First-principles data

When Nb$_2$Fe$_3$Al (P6$_3$/mmc) is calculated with HSE, the magnetization M is 1.02 μB/atom.